{"formula": "SiH2Cl2 adsorbed on Si-terminated CoSi2(111)", "xc": "rev-vdW-DF2", "remark": "this method missed its lab check on binding energies", "harmonic free energy of adsorption at 10 Pa (200 °C) [eV]": 0.81, "harmonic free energy of adsorption at 10 Pa (300 °C) [eV]": 1.04, "harmonic free energy of adsorption at 10 Pa (400 °C) [eV]": 1.26}
{"formula": "a-SiO₂ with an OH site density of 4.1 sites/nm²", "case": "(cyclopentadienyl)indium adsorbed on a full inhibitor layer of (dimethylamino)trimethylsilane (bound by SiMe3(NMe2) + H* → SiC3H9* + C2H7N; 2.8 per nm²), in-plane cell area 1.45 nm²", "xc": "HSE06-D3(BJ)//r²SCAN+rVV10", "remark": "not checked against measurements; one patch of a glass that a learned potential made; the slab has a lower form", "molecular adsorption energy (negative if bound) [eV]": -0.48}
{"formula": "gas-phase dissociative electron attachment e⁻ + Ru(allyl)Br(CO)2 → Ru(allyl)Br(CO)⁻ + CO", "xc": "r²SCAN-D4//ωB97X-D3(BJ)", "remark": "not checked against measurements", "thermochemical threshold energy at 0 K [eV]": -0.28}
{"formula": "bare (111)-oriented copper surface", "case": "ordered monolayer of the phosphonic acid C8H19O3P (R-PO(OH)2 → RPO3H* + ½ H2, R = octyl), packing density 5.21 molecules/nm², 2 per supercell", "xc": "r²SCAN+rVV10 on rev-vdW-DF2 geometries", "remark": "this kind of calculation missed its lab check; such changes were mostly too negative", "change in work function on coating [eV]": -1.33}
{"formula": "the gas-phase dissociation ScCl2(NCO) → ScCl2 + NCO", "xc": "B2GP-PLYP-D3(BJ)//ωB97X-D3(BJ)", "remark": "not checked against measurements", "bond dissociation energy at 0 K [eV]": 5.51}
{"formula": "breakdown of CH₃CCH₂N(CH₃)CH₃ already adsorbed on Ni/Si-terminated NiSi(111) into N(CH₃)₂* and CH₃CCH₂*", "xc": "harmonic transition-state theory on optB88-vdW//rev-vdW-DF2", "remark": "the same calculation in rev-vdW-DF2 missed its lab check on barriers", "log10 of the forward rate constant in s⁻¹ (200 °C)": 5.4, "log10 of the forward rate constant in s⁻¹ (300 °C)": 7.0, "log10 of the forward rate constant in s⁻¹ (400 °C)": 8.1, "log10 of the backward rate constant in s⁻¹ (300 °C, per site at unit coverages)": -4.8}
{"formula": "SnO₂:W (P42/mnm, 6.25% of the Sn sublattice, [W] = 1.7×10²¹ cm⁻³)", "case": "without spin-orbit coupling, periodic arrangement of neutral dopant atoms, undoped bulk r2SCAN cell dimensions", "xc": "HSE06 on r²SCAN geometries", "remark": "not checked against measurements", "computed band gap of the undoped host [eV]": 2.827}
{"formula": "hydroxylated monoclinic ZrO₂(1̄11) surface (4.5 bridging OH/nm²)", "case": "surface O atom (bonded to 3 Zr, and to Hf of the adsorbate; 0.9 Å below the adsorbate-free surface's top heavy atom) beside the adsorbed product of the step O-H* + Hf(NEtMe)4 → O-Hf(NEtMe)3* + HNEtMe, areal coverage of 0.75 per square nanometer", "xc": "HSE06 ΔSCF on r²SCAN+rVV10 geometries", "remark": "its lab check passed, but had no case like this; the product may have lower forms", "core-level O 1s binding energy (from the vacuum level of the adsorbate-free surface, calibrated to one measured line) [eV]": 534.60, "core-level O 1s binding-energy shift (relative to the substrate's own line) [eV]": -0.03}
{"formula": "Si(111), with one H on each top Si atom", "case": "etch step (*Si)SiCl3 → *SiCl + SiCl2(g) (SiCl2 leaving), 1.15 nm² cell", "xc": "RPBE//r²SCAN+rVV10", "remark": "not checked against measurements", "reaction energy (to the adsorbed products, before desorption) [eV]": 1.19}
{"formula": "perovskite-type SrHfO₃ with 2 Y on the Hf sublattice and 1 vacancy on the O sublattice per 8 formula units", "case": "lowest-energy configuration found, zero stress, space group Pm", "xc": "HSE06 on r²SCAN+rVV10 geometries", "remark": "not checked against measurements", "computed band gap [eV]": 4.21}
{"formula": "the reaction Ir(C2H4)2(Cp)* → Ir(C2H4)2* + (Cp)* on Al/Ir-terminated IrAl(110)", "xc": "optB88-vdW//rev-vdW-DF2", "remark": "this method puts whole depositions too far uphill", "reaction energy (each species adsorbed separately) [eV]": -1.89}
{"formula": "the reaction SiCl* + H* → HCl* + Si* on Si-terminated Mo3Si(110)", "xc": "harmonic transition-state theory on r²SCAN+rVV10//rev-vdW-DF2", "remark": "the same calculation in rev-vdW-DF2 missed its lab check on barriers; only an estimate, as no saddle converged", "log10 of the forward rate constant in s⁻¹ (200 °C, per site at unit coverages)": 0.8, "log10 of the forward rate constant in s⁻¹ (300 °C, per site at unit coverages)": 3.1, "log10 of the forward rate constant in s⁻¹ (400 °C, per site at unit coverages)": 4.7, "log10 of the backward rate constant in s⁻¹ (300 °C, per site at unit coverages)": 9.0}
{"formula": "zinc-blende Ge₀.₅Si₀.₅", "sg": "F4̄3m, cubic", "case": "vanadium on the Si site, ordered model, q = -1, spin moment 2 μB, without phonon-carrier scattering, n_def = 1×10²⁰ cm⁻³", "xc": "HSE06 (partly with r²SCAN force constants) + T-matrix and Boltzmann transport", "remark": "the same calculation in r2SCAN missed its lab check on dopants that give free carriers; leaves out scattering by the defect's spin or reorientation; from a small supercell, whose images affect the defect strongly; the real, disordered material conducts heat much less well", "reduction of the lattice thermal conductivity at 300 K [%]": 62, "added thermal resistivity at 300 K [m K/kW]": 12}
{"formula": "fluorinated rutile SnO2(110), with 4.7 terminal F and 4.7 bridging F per nm²", "case": "band of the skeletal bend at Sn bonded to two F and four O (mixed with the symmetric Sn-F stretch of F bonded to two Sn; 2 modes per cell), 1.3 nm² cell", "xc": "r²SCAN+rVV10", "remark": "not checked against measurements", "infrared intensity (per cell, field normal to the surface) [km/mol]": 66}
{"formula": "C", "sg": "Fd3̄m, cubic", "case": "cleavage along the (111) plane, fracture between adjacent planes of atoms initially 1.54 Å apart", "xc": "PBEsol on rescaled r²SCAN geometries", "remark": "not checked against measurements; may be of another magnetic state", "relaxed work of separation (both faces together, in the 1×1 cell) [J/m²]": 11.22, "rigid work of separation (both faces together, unrelaxed) [J/m²]": 12.80, "peak traction (in rigid separation, estimated at r2SCAN's peak opening) [GPa]": 106.2}
{"formula": "interstitial O in amorphous In-Ga-Zn oxide (In:Ga:Zn = 3:1:2)", "case": "at a site where it rests at charge 0 as a peroxide ion, with O bonded to Ga at 1.95 Å, Zn at 2.38 Å, and O bonded to Zn at 1.98 Å, In at 2.40 Å, In at 2.50 Å", "xc": "HISS", "remark": "a learned potential made the glass; not checked against measurements, and a related check on crystals missed; one site in one model; includes a lasting rearrangement of the glass", "transition level below conduction band (0/-2) [eV]": 1.00, "transition level above valence band (0/-2) [eV]": 2.22}
{"formula": "gas-phase oxidative addition Rh(C2H4)Cp + SiH4 → RhH(C2H4)(SiH3)Cp", "xc": "ωB97X-D3(BJ)", "Hirshfeld charge on the Rh in the first reactant [e]": 0.31, "Si-H distance (reacting bond in the second reactant) [Å]": 1.48, "Si-H Mayer bond order (reacting bond in the second reactant)": 0.96, "Hirshfeld charge on the Si in the second reactant [e]": 0.29}
{"formula": "CH₂C* ⟶ CH₂* + C* dissociation on the Si-terminated (111) facet of TiSi₂ (C54 phase)", "xc": "r²SCAN+rVV10//rev-vdW-DF2", "remark": "the same calculation in rev-vdW-DF2 missed its lab check", "activation barrier from the adsorbed reactant [eV]": 1.29}
{"formula": "Mg substituting for Ga paired with O substituting for N at the 180° domain wall on (101̄0) in wurtzite GaN", "case": "IDB*-type inversion domain wall (zigzag), defect in the 0 charge state at (0.333, 0.667, 0) and (-0.333, 0.333, 0) of the non-polar reference cell, areal defect density 1/99 Å⁻², flat-wall migration", "xc": "LDA on r²SCAN+rVV10 geometries", "remark": "not checked against measurements", "highest overall climb for the wall to pass the defect (easier direction) [eV]": 3.764, "highest overall climb for the wall to pass the defect (harder direction) [eV]": 3.767, "barrier for the same area of wall without the defect [eV]": 3.459}
{"formula": "the reaction CHC(C)O* → CC(C)O* + H* on Mo(321)", "xc": "harmonic transition-state theory on rev-vdW-DF2", "remark": "this method missed its lab check on barriers", "log10 of the forward rate constant in s⁻¹ (200 °C)": 4.7, "log10 of the forward rate constant in s⁻¹ (300 °C)": 6.2, "log10 of the forward rate constant in s⁻¹ (400 °C)": 7.2, "log10 of the backward rate constant in s⁻¹ (300 °C, per site at unit coverages)": 4.8}
{"formula": "gas-phase dissociative electron attachment e⁻ + AsH2(SMe) → AsH2⁻ + SMe", "xc": "CCSD(T)//ωB97X-D3(BJ)", "remark": "not checked against measurements", "thermochemical threshold energy at 0 K [eV]": 1.19}
{"formula": "Ce-doped polar orthorhombic HfO₂ (Pca2₁) with Ce on 12.5% of cation sites", "case": "coherently strained (001) film, 0% biaxial, disorder represented by one Hf₂₈Ce₄O₆₄ quasirandom cell, single ferroelectric domain, 1-axis long, 3-axis parallel to the fluorite-referenced polarization", "xc": "r²SCAN+rVV10", "remark": "not checked against measurements", "elastic constant C44 [GPa]": 91, "elastic constant C55 [GPa]": 87, "elastic constant C66 [GPa]": 124}
{"formula": "dissociation of MoO(OH)⁺ into MoO and OH⁺ in the gas phase", "xc": "ωB97M-V//ωB97X-D3(BJ)", "remark": "not checked against measurements", "dissociation energy at 0 K [eV]": 10.07}
{"formula": "one N atom replacing one O atom in amorphous In-Ga-Zn oxide (In:Ga:Zn atomic ratio 2:3:1)", "case": "on O site, pre-defect bond distances to Ga/In/In = 1.83/2.01/2.33 Å", "xc": "HSE06", "remark": "a learned potential made the glass; not checked against measurements, and a related check on crystals missed; a single hole may be bound too weakly; one site in one model", "effective correlation energy U [eV]": 0.29}
{"formula": "Ga_Ta substitutional defect in amorphous Ta₄N₅", "case": "arithmetic mean over sites", "xc": "r²SCAN", "remark": "not checked against measurements; a learned potential made the glass; only 1 site gave a value; sites were chosen for an easy hop of the host's atom", "activation energy of the vacancy hop relative to Ta's own (barrier difference less binding) [eV]": -0.52}
{"formula": "clean (001) surface of monoclinic WO₃", "case": "ordered monolayer of the alcohol C8H18O (R-OH → RO* + H*, R = octyl, H* on a surface anion), packing density 1.84 molecules/nm², 1 per supercell", "xc": "rev-vdW-DF2", "remark": "this kind of calculation missed its lab check; such tilts were far too large; protons moved, so the layer isn't quite the equation's product", "tilt of the tails from the surface normal [degrees]": 76}
{"formula": "V_O with added N near the a-SiO₂/a-InGaZnO₄ interface (model 2)", "case": "2.3 Å into the a-InGaZnO₄ from interface 1", "xc": "HISS", "remark": "one site in one model; the defect moves or rebonds away from this site; an unsure charge correction; a lower structure may be missing; includes a wider rearrangement of the stack; not checked against measurements", "binding energy (positive if bound) relative to a free N atom (charge +2 before and after) [eV]": 1.05, "binding energy (positive if bound) relative to a free N atom (Fermi level at the VBM of amorphous InGaZnO4) [eV]": 2.41, "binding energy (positive if bound) relative to a free N atom (Fermi level at mid-gap of amorphous InGaZnO4) [eV]": 1.05}
{"formula": "Al-Nb co-doped m-HfO₂ (P21/c), 3.12 cat% Al and 3.12 cat% Nb", "case": "relaxed lattice parameters and positions (zero stress), one Hf₃₀AlNbO₆₄ SQS, no configurational averaging", "xc": "GGA-PBEsol", "remark": "not checked against measurements", "energy relative to the polar Pca21 phase [meV per formula unit]": -63.5}
{"formula": "Si–N bond scission in Si(CH₃)(OH)₂-NHSiH₃, a molecular model of SiCN, via acidic hydrolysis with H₃O⁺ in water", "case": "extra explicit waters: 3, etchant: 1 M, mechanism: associative", "xc": "PBE0-D3(BJ)/SMD//B3LYP-D4", "remark": "this method missed its lab check", "Gibbs energy of the reactant complex relative to the separated reactants (25 °C) [kJ/mol]": 15.0, "Gibbs energy of the first transition state relative to the separated reactants (Si-O forms, 25 °C) [kJ/mol]": 43.9, "Gibbs energy of the intermediate relative to the separated reactants (adduct, 25 °C) [kJ/mol]": 29.1, "Gibbs energy of the second transition state relative to the separated reactants (Si-N breaks and H transfer, 25 °C) [kJ/mol]": 38.5, "Gibbs energy of the product complex relative to the separated reactants (25 °C) [kJ/mol]": -33.8}
{"formula": "clean Si(001)-(2×1) surface, εxx = εyy = +3.0%", "case": "reaction As (adatom) + Si (top layer) → As (top layer) + Si (adatom) (an adatom's exchange into the top layer), in-plane supercell area 2.51 nm²", "xc": "r²SCAN+rVV10", "remark": "not checked against measurements; a bare dimer is flat rather than buckled in some state; a structure isn't fully relaxed; its electronic state is in doubt; on this stretched face a flat dimer may be lower", "activation barrier [eV]": 1.16, "reverse barrier [eV]": 1.49}
{"formula": "a-InGaO (In:Ga = 1:1)", "case": "O atom (bonded to 3 In and 1 Ga; 3.36 Å from the defect) at an O vacancy (charge +2; the missing O was bonded to 2 In and 1 Ga; nearest metals In at 2.2 Å, In at 2.2 Å, Ga at 2.3 Å, Ga at 3.5 Å and Ga at 3.5 Å)", "xc": "r²SCAN", "remark": "not checked against measurements; a learned potential made the glass; without the cell's charged background, about 0.2 eV higher per unit of positive charge; with the core hole its sign may differ", "initial-state O 1s binding-energy shift (relative to its element's mean in the defect-free film) [eV]": 0.64, "initial-state O 1s binding-energy shift (relative to the same atom without the defect) [eV]": 0.04}
{"formula": "reaction Ru(dmbd)(CO)2* → Ru(dmbd)(CO)* + CO* on Ru(0001)", "case": "dmbd: 2,3-dimethylbutadiene", "xc": "harmonic transition-state theory on RPBE//rev-vdW-DF2", "log10 of the forward rate constant in s⁻¹ (200 °C)": 13.0, "log10 of the forward rate constant in s⁻¹ (300 °C)": 13.1, "log10 of the forward rate constant in s⁻¹ (400 °C)": 13.1, "log10 of the backward rate constant in s⁻¹ (300 °C, per site at unit coverages)": 11.4}